DFT results

r2SCAN gives AgPtO2 (C2/m) a me* along [10−1] of 0.40 mₑ, an electron m* (∥ b) of 0.63 mₑ and an electron effective mass along a direction 27° from [101] of 0.90 mₑ. r2SCAN+rVV10 gives CsLiTl2Br8 (R32) an ab-plane effective electron mass of 0.51 mₑ and an electron effective mass along c of 1.0 mₑ. r2SCAN predicts that LaOBr (P4/nmm) has an ab-plane effective electron mass of 0.71 mₑ and an electron effective mass along c of 1.7 mₑ. r2SCAN+rVV10 gives C8H5BF3IO4 (P-1) a mn* at 5° to the bc-plane normal of 9.2 mₑ and an electron effective mass me* at 3° from the (001) normal of 26 mₑ.